Simulation summary

crystal, symmetry, system, method, remark, result
gas-phase ligand exchange Sc(Me-amd)Cp2 + SiH2Cl2 → ScCp2Cl + SiH2ClN(C(CH3)(NCH3))(CH3), -, "Me-amd: N,N'-dimethylacetamidinate", ωB97M-V//ωB97X-D3(BJ), not checked against measurements, singlet TS enthalpy at 298 K with respect to the isolated reactants (step 1 of 2) -6.1 kJ/mol
gas-phase reaction SiF2(CH3)(N(CH3)2) + HF → SiF3N(CH3)2 + CH4, -, -, transition-state theory with Eckart tunneling on PBE0-D3(BJ)//ωB97X-D3(BJ), the same calculation in ωB97M-V missed its lab check on rates, log₁₀ of the second-order rate constant (cm³ molecule⁻¹ s⁻¹) in the infinite-pressure limit at 100 °C -31.5; log₁₀ of the second-order rate constant (cm³ molecule⁻¹ s⁻¹) in the infinite-pressure limit at 200 °C -27.8; log₁₀ of the second-order rate constant (cm³ molecule⁻¹ s⁻¹) in the infinite-pressure limit at 300 °C -25.4; log₁₀ of the second-order rate constant (cm³ molecule⁻¹ s⁻¹) in the infinite-pressure limit at 400 °C -23.7
TiAlN2, I41/amd, "diffusion of interstitial sulfur, S replacing N by kick-out at equilibrium, rate-limiting saddle for three-dimensional diffusion, S first shell 2 N + 1 Al + 1 Ti, Al host atoms displaced off ideal sites", DFT (r2SCAN), -, energy ħω of the lower of the two S modes transverse to the diffusion path (frozen lattice) 46 meV; higher vibrational energy ħω of S perpendicular to the migration path (host atoms fixed) 90 meV
bixbyite In2O3, Ia-3, "cadmium substitutional on indium (Cd_{In}), charge 0, spin 1/2, on the In site with 6 O at a mean 2.19 Å, about C2 symmetry, nucleus: In with 6 O at 2.14 to 2.23 Å, 4.33 Å from the atom with the most spin, mean of 2 alike", r2SCAN on HSE06 geometries, the isotropic part lacks core polarization, ¹¹⁵In isotropic hyperfine constant -34.0 MHz; b(¹¹⁵In) (A∥ = a + 2b) -0.67 MHz
gaseous AlMe2(iPr-amd), -, "name: (N,N'-diisopropylacetamidinato)dimethylaluminium", binary-encounter-Bethe (BEB) theory on G0W0 levels//ωB97X-D3(BJ), not checked against measurements, Maxwellian EII rate coefficient at kT_e = 2 eV 1e-15 m³/s; Maxwellian EII rate coefficient at kT_e = 3 eV 7.7e-15 m³/s; Maxwellian EII rate coefficient at kT_e = 5 eV 5e-14 m³/s; Maxwellian EII rate coefficient at kT_e = 10 eV 2.6e-13 m³/s
amorphous-phase Y2O3, -, "one He atom, at one cell's bottleneck, in a ring of 3 Y and 3 O atoms, centred 1.68 Å from the nearest atom of the undisturbed glass, closest contact He to O 2.08 Å", r2SCAN on r2SCAN+rVV10 geometries, not checked against measurements; a learned potential made the glass; bonds of the glass change, "permeation barrier (highest point on the lowest-barrier path through the glass, relative to the free gas) 1.48 eV; Ea for diffusion (highest transition state on the easiest route through the glass vs. the most stable site) 1.27 eV"
non-crystalline In–Ga–Zn oxide with [In]:[Ga]:[Zn] = 2:1:2, -, "O atom (bonded to 2 In, 1 Ga and 1 Zn; 3.95 Å from the defect) at an O vacancy (charge +2; the missing O was bonded to 2 In and 1 Zn; nearest metals In at 1.7 Å, In at 2.4 Å, Zn at 2.8 Å, Ga at 3.1 Å and Zn at 3.5 Å)", HSE06 on r2SCAN geometries, such values missed their lab check; a learned potential made the glass, C_Q (e²qQ/h) of ¹⁷O 3.40 MHz
unmodified aluminum (111), -, "ordered monolayer of the alcohol C12H26O (R-OH → RO* + ½ H2, R = dodecyl), 1-molecule cell, 4.84 molecules/nm²", rev-vdW-DF2, this kind of calculation missed its lab check; such tilts were far too large, chain tilt with respect to the substrate normal 34 °
"β-Si3N4(10-10) (4.5 NH2/nm², 4.5 NH/nm²)", -, "C atom (in C5H7O2, which has no bond to the surface; bonded to O and 2 C; one of 2 alike) of reacted acetylacetone (enol) (split into C5H7O2 (with no bond to the surface) and H (on N)), adsorbed at an areal density of 0.76/nm²", r2SCAN ΔSCF on r2SCAN+rVV10 geometries, "its lab check passed, but had no case like this; other products may be lower", "C 1s BE (vs. E_vac of the adsorbate-free surface, one-point calibration to experiment) 290.79 eV"
Ga2O3 with an amorphous structure, -, "Ga atom (bonded to 4 O; 2.38 Å from the defect) at an O vacancy holding two H (charge +2; as one H on metal and a hydroxyl; the missing O was bonded to 3 Ga; nearest metals Ga at 1.9 Å, Ga at 2.3 Å, Ga at 2.5 Å, Ga at 2.7 Å and Ga at 2.9 Å)", DFT (r2SCAN), such values missed their lab check; a learned potential made the glass, ⁷¹Ga quadrupolar coupling constant C_Q 27.2 MHz; ηQ 0.57
bilayer of MoSiGeN4 (N-Si-N-Mo-N-Ge-N from the bottom) sliding from AbBcBbA BaAcAaB to AbBcBbA CbBaBbC stacking, -, "stacking listed bottom to top, anions in uppercase", DFT (LDA), not checked against measurements, peak interlayer shear stress (out of AbBcBbA BaAcAaB stacking) 1238 MPa
α-quartz SiO2, P3221, "Hf on Si's site next to Mg on Si's site, in its lowest form at each charge", DD-r2SCAN, the supercell may bias an open shell's anisotropy; depends on the cell's size; not checked against measurements, "gradient of formation energy against tensile biaxial strain, (001) plane, charge -1, p-type limit (EF at VBM) -181 meV/%; minimum ∂E_form/∂ε over orientations, uniaxial tension along [100] with lateral relaxation, charge state -1, Fermi level at Ev -127 meV/%; formation energy change per unit tensile strain under [100] uniaxial stress, highest value over orientations, q = -1, EF at the valence band maximum -46 meV/%"
gaseous Hf(OMe)3(SMe), -, name: (methanethiolato)trimethoxohafnium, G0W0@ωB97X-D3(BJ)//ωB97X-D3(BJ), not checked against measurements, "binding energy of occupied level 7, counted from the highest, with levels of like energy grouped 12.2 eV; binding energy of occupied level 8, counted from the highest, with levels of like energy grouped 14.7 eV; binding energy of occupied level 9, counted from the highest, with levels of like energy grouped 15.3 eV; binding energy of occupied level 10, counted from the highest, with levels of like energy grouped 15.4 eV; binding energy of occupied level 11, counted from the highest, with levels of like energy grouped 15.6 eV; binding energy of occupied level 12, counted from the highest, with levels of like energy grouped 19.4 eV"
single Ni adatom at a close-packed step on the W(110) surface, -, -, transition-state theory on r2SCAN+rVV10, this method missed its lab check on barriers; the slab's magnetism may be an artefact, k_edge per path for hopping along the step foot (T = 25 °C) 780 s⁻¹; k_edge per path for hopping along the step foot (T = 100 °C) 70000 s⁻¹; k_edge per path for hopping along the step foot (T = 250 °C) 1.2e+07 s⁻¹; k_edge per path for hopping along the step foot (T = 400 °C) 2e+08 s⁻¹
amorphous In-Ga oxide (In:Ga = 1:5), -, "In atom (bonded to 5 O at 2.05 to 2.21 Å), defect-free, quenched sample 8", DFT (r2SCAN), "such values missed their lab check, which had only other elements; a learned potential made the glass", C_Q(¹¹⁵In) 252 MHz; ηQ 0.79
monoclinic HfO2, -, "pair made of a carbon substitutional on oxygen and a tantalum substitutional on hafnium (C_{O}–Ta_{Hf}), charge -1, on the O site with 4 Hf at 2.14 to 2.25 Å, atom: Hf with 6 O at 2.06 to 2.28 Å and 1 C at 2.17 Å, 2.2 Å from the defect", r2SCAN ΔSCF, "such values missed their lab check, which had only other elements; the frozen core may make Hf's shifts 10 to 20% too large", Hf 4f XPS chemical shift relative to the defect-free host -0.96 eV; initial-state term of ΔEB(Hf 4f) (defective minus perfect crystal) -0.67 eV; core-hole screening component of the hafnium 4f XPS chemical shift vs. the defect-free crystal -0.29 eV
non-crystalline In–Ga–Zn oxide with [In]:[Ga]:[Zn] = 2:3:1, -, "In atom (with a share of the trapped electrons; neighbours O at 2.13, 2.23, 2.24, 2.31 and 2.60 Å; nearest metal Ga at 2.76 Å; 2.87 Å from the defect) at an O vacancy holding one H (charge -1; as H on metal; the missing O was bonded to 2 In, 1 Ga and 1 Zn; nearest metals In at 2.1 Å, Zn at 2.1 Å, Ga at 2.3 Å, In at 2.9 Å and Ga at 3.4 Å)", DFT (r2SCAN), "such values missed their lab check, which had only other elements; a learned potential made the glass; it may ionize in a larger cell; metals trap two of the electrons, and in HSE06 such forms are almost never as stable as charge +1", C_Q(¹¹⁵In) -165 MHz; ηQ 0.35
MgO, Fm-3m, "boron substitutional on magnesium (B_{Mg}), charge 0, C3v symmetry, local vibrational mode: the 2nd highest of 2, 2-fold degenerate", DFT (r2SCAN), -, mode kinetic energy fraction on the defect B 0.55; kinetic energy distribution (KED) fraction for the most strongly contributing of 3 O atoms located 1.55 Å from the defect B 0.07; mode kinetic energy fraction on O at 1.55 Å from the defect B atom (2nd highest value among 3 such neighbors) 0.06; fraction of the mode's kinetic energy on an O atom 1.55 Å from the defect's B (3rd largest fraction among 3 such atoms) 0.06
one NH3 molecule on free-standing monolayer 1H-MoS2 with a vacancy of one Mo and all its six S neighbours, -, -, HSE06-D3(BJ) on r2SCAN+rVV10 geometries, "r2SCAN+rVV10 missed its lab check on the few such cases measured; the empty opening is metastable; the gas bonds to the opening on its way, and may stay there; the molecule can also react with the sheet; partly strain, at r2SCAN+rVV10's lattice constant; only a gas that has settled in a well meets a barrier", energy at the translocation transition state relative to the isolated gas species and membrane -1.16 eV
MoOBr adsorbed on the Si-terminated Mo5Si3(110) surface, -, -, rev-vdW-DF2, this method missed its lab check on binding energies, "ΔG of adsorption at 200 °C and a pressure of 10 Pa, harmonic adsorbate model -3.64 eV; ΔG of adsorption at 300 °C and a pressure of 10 Pa, harmonic adsorbate model -3.34 eV; ΔG of adsorption at 400 °C and a pressure of 10 Pa, harmonic adsorbate model -3.04 eV"
low-density amorphous InGaZnO4 (5.53 g/cm³), -, "O atom (neighbours In at 2.04 Å (which has 4 O), In at 2.13 Å (5 O), In at 2.16 Å (6 O)), defect-free, melt-quenched sample 7, broadened by 1 eV, energy scale aligned to the experimental peak of ZnO", r2SCAN with a full core hole, such values missed their lab check; a learned potential made the glass, O K-edge absorption onset at a cross section of 0.25 Mb 530.65 eV; O K-edge absorption centroid position in the 528–548 eV window 538.36 eV; O K-edge NEXAFS peak position (1st of 6) 532.1 eV; absorption peak position E_peak at the O K edge (peak 2 of 6) 534.2 eV; O K-edge photoabsorption peak location (no. 3 of 6) 536.2 eV; O K-edge XANES peak energy (peak 4 of 6) 539.2 eV
bare β-Mo2N-type tetragonal W2N(001), -, "ordered monolayer of the thiol C12H26S (R-SH → RS* + ½ H2, R = dodecyl), 2-molecule cell, 3.64 molecules/nm²", optB88-vdW on rev-vdW-DF2 geometries, not checked against measurements; noisy by about 0.05 eV, WF of the uncoated surface 4.24 eV
a-InZnO (In:Zn = 5:1), -, "O atom (bonded to 4 In; 3.92 Å from the defect) at an O vacancy holding two H (charge +2; as one H on metal and a hydroxyl; the missing O was bonded to 2 In and 1 Zn; nearest metals Zn at 1.9 Å, In at 2.3 Å, In at 2.5 Å, Zn at 2.7 Å and In at 3.4 Å)", DFT (r2SCAN), "not checked against measurements; a learned potential made the glass; without the cell's charged background, about 0.2 eV higher per unit of positive charge; with the core hole its sign may differ", "O 1s XPS binding energy shift (initial-state approximation) referenced to the mean of all O sites in the defect-free film 0.00 eV; initial-state contribution to the O 1s binding energy shift, referenced to the same atom with no defect present -0.05 eV"
Be-substituted wurtzite ZnO (8.33% cation-site substitution), -, "(0001) film under 0% biaxial strain, one quasirandom Zn44Be4O48 supercell, lowest of the unconstrained polarization-reversal paths found, 48 f.u. reversed", DFT (r2SCAN), not checked against measurements, polarization switching barrier 58.1 meV per formula unit